Calculated properties

[harmonic transition-state theory on optB88-vdW//rev-vdW-DF2] carbon-depositing step CCHNCC* → CCHNC* + C* on the (111) face of nickel (remark: the same calculation in rev-vdW-DF2 missed its lab check on barriers): log10(k1/s⁻¹), forward step, T = 200 °C = -1.6, log10(k1/s⁻¹), forward step, T = 300 °C = 0.9, log10(k1/s⁻¹), forward step, T = 400 °C = 2.7, log10(k_rev/s⁻¹) at 300 °C, per site at unit coverages = 4.1
[transition-state theory on r2SCAN+rVV10] Cu2O(100) slab with 5.6 bridge-bonded OH per nm² (native Cu oxide model), reaction O-H* + Ru(C6H6)(chd) → O-Ru(chd)(C6H6·H)* (Ru(C6H6)(chd) = (benzene)(1,3-cyclohexadiene)ruthenium), 1.43 nm² cell, gas at 10 Pa (remark: this method missed its lab check on sticking probabilities; a lower path may exist; the product can fall back, so it assumes a further step that takes 1 s; with estimated vibrations): lg(r_net / s⁻¹) per site, competing pathways excluded, T = 150 °C = -15.9, lg(r_net / s⁻¹) per site, competing pathways excluded, T = 250 °C = -15.5, lg(r_net / s⁻¹) per site, competing pathways excluded, T = 350 °C = -15.1, lg(r_net / s⁻¹) per site, competing pathways excluded, T = 450 °C = -14.8
[LAK on r2SCAN geometries] amorphous In-Ga-Zn oxide (In:Ga:Zn = 4:1:1), Ga atom (bonded to 4 O at 1.81 to 1.91 Å), defect-free, quenched sample 2 (remark: such values missed their lab check; a learned potential made the glass): C_Q(⁷¹Ga) = 17.3 MHz
[LAK on r2SCAN geometries] amorphous InGaZnO_x (In/Ga/Zn molar ratio 10/1/1), In atom (bonded to 6 O; 3.14 Å from the defect) at interstitial H (charge +1; as a hydroxyl; nearest metals In at 2.5 Å, In at 2.6 Å, In at 2.6 Å, In at 2.9 Å and In at 3.1 Å) (remark: such values missed their lab check, which had only other elements; a learned potential made the glass): ¹¹⁵In quadrupole coupling C_Q (eQV_zz/h) = 217 MHz
[RPBE-D3//r2SCAN+rVV10] SiH3(OH) adsorbed on hydroxylated α-Al2O3(0001), with 15.3 bridging OH per nm², coverage 0.73 per nm², intact (remark: not checked against measurements): adsorption energy (negative if bound) = -0.80 eV
[PBEsol with a finer k-mesh on r2SCAN+rVV10 geometries] SrMoO3/t-KNbO3 (P4mm)/SrMoO3 (001) junction with SrO-terminated electrodes at zero bias (short circuit), 17 cation planes thick, ending in NbO2, cubic perovskite SrMoO3 strained to fit the film, abrupt single-domain model (remark: the same calculation in HSE06 missed its lab check; sensitive to the k-mesh; carriers spilled into the film in r2SCAN+rVV10, so barriers and fields reflect a pinned band edge, not the interface; rough, as the potential in the film isn't linear): electron barrier height for polarization directed away from the interface = -0.31 eV, conduction-band offset from the electrode Fermi level (P toward the interface) = -0.37 eV, hole injection barrier at the electrode from which the polarization points away = 1.83 eV, φBp at the interface where P points from the film into the electrode = 1.89 eV
[rev-vdW-DF2//r2SCAN+rVV10] bare TiN(100) slab, reaction Ru(EtCp)2 → C14H17Ru* + H* (by C-H scission, on the surface's metal atoms; Ru(EtCp)2 = bis(ethylcyclopentadienyl)ruthenium) at a full inhibitor layer of butylphosphonic acid (bound by BuPO3H2 → PC4H10O3* + ½ H2; 5.6 per nm²), 1.78 nm² cell (remark: not checked against measurements; a surface atom is drawn up, over an unknown barrier; from a constrained structure, not a true saddle; its electronic state is in doubt): apparent barrier (transition state vs. separated reactants) = 9.75 eV, ΔE‡ (from the adsorbed state) = 10.15 eV, ΔE‡ shift of the TS level by the inhibitor (inhibited − uninhibited, best site on each) = 9.27 eV
[HSE06 on r2SCAN geometries] low-density amorphous structure of InGaZnO4 at 5.24 grams per cubic centimetre, Zn atom (bonded to 4 O; 3.68 Å from the defect) at interstitial H (charge -1; as H on metal; nearest metals In at 1.8 Å, In at 2.8 Å, Ga at 3.0 Å, Zn at 3.2 Å and In at 3.3 Å) (remark: such values missed their lab check; a learned potential made the glass; usually not the lowest form at this charge; includes a lasting rearrangement of the glass): ⁶⁷Zn quadrupolar coupling constant C_Q = -19.9 MHz
[HSE06 on r2SCAN geometries] amorphous In-Ga-Zn oxide (In:Ga:Zn = 1:3:6), Zn atom (bonded to 4 O; 3.17 Å from the defect) at interstitial H (charge -1; as H on metal; nearest metals Zn at 1.6 Å, Zn at 1.6 Å, In at 2.7 Å, Zn at 3.1 Å and Zn at 3.2 Å) (remark: such values missed their lab check; a learned potential made the glass; usually not the lowest form at this charge; includes a lasting rearrangement of the glass): ⁶⁷Zn quadrupolar coupling constant C_Q = 19.5 MHz
[HSE06//r2SCAN+rVV10] rearranged bare β-Si3N4(0001) after 3-for-1 replacement of nitrogen by fluorine (5.3 N replaced per nm²), reaction N(surface) + 3 HF(g) → 3 F(surface) + NH3(g), 1.50 nm² cell (remark: not checked against measurements; a rebuilt layer, which a real surface needn't reach; its edge-sharing tetrahedra may be unusually reactive): average ΔE of reaction over the coverage range from zero to the present coverage = -5.37 eV, average reaction energy from 4.0 per nm² to this coverage = -2.73 eV
[DFT-r2SCAN] non-crystalline Ga-Zn oxide of metal composition Ga:Zn = 1:1, O atom (bonded to 2 Ga and 1 Zn; 3.05 Å from the defect) at an O vacancy (charge +2; the missing O was bonded to 1 Ga and 3 Zn; nearest metals Ga at 2.1 Å, Zn at 2.2 Å, Zn at 2.2 Å, Zn at 2.2 Å and Ga at 3.0 Å) (remark: such values missed their lab check; a learned potential made the glass; includes a lasting rearrangement of the glass): nuclear quadrupole coupling constant C_Q of ¹⁷O = 5.55 MHz, asymmetry ηQ of the quadrupole coupling tensor = 0.32
[DFT-r2SCAN] non-crystalline In-Zn oxide of metal composition In:Zn = 5:1, O atom (bonded to 4 In; 2.14 Å from the defect) at an O vacancy (charge +2; the missing O was bonded to 3 In; nearest metals In at 2.0 Å, In at 2.3 Å, In at 2.7 Å, In at 3.2 Å and In at 3.3 Å) (remark: such values missed their lab check; a learned potential made the glass): nuclear quadrupole coupling constant C_Q of ¹⁷O = -3.49 MHz, asymmetry ηQ of the quadrupole coupling tensor = 0.21